First-principles data

Q: What does DFT (PBEsol) give for monoclinic V2W3N5 [Cm]?
A: The near-Fermi-level density of states (DOS, window half-width ≈ 0.4 eV) is 0.501 states/eV per atom.